DFT results

* OsW2Te4 (P1): AMSET without the carriers' screening of phonons (r2SCAN's bands fitted to HSE06's, with spin-orbit coupling) relative contribution of polar optical phonons to electron scattering in the pure crystal at 600 K 79 %, best-to-worst-axis S²σ ratio at 600 K from AMSET, at the electron concentration that maximizes the best-axis S²σ 1.8, n-type PF_max at 600 K (AMSET, best axis) 27.7 μW/(cm K²), electrical conductivity at an electron concentration of 10¹⁹ cm⁻³ and 600 K (AMSET) 45 S/cm, AMSET carrier mobility at an n-type doping level of 10¹⁹ cm⁻³ and T = 600 K 27 cm²/Vs
* tristrontium tungstate (Sr3WO6) (P21/c): r2SCAN mass density 6.30 g/cm^3, decomposition energy (negative if stable) -22 meV atom⁻¹, cohesive energy of the solid 6.03 eV atom⁻¹
* RuN3F2 (P-1): r2SCAN r2SCAN electronic dielectric constant 3.36
* ordered Ba0.5Sr0.5Te (R-3m): r2SCAN bulk modulus K 33 GPa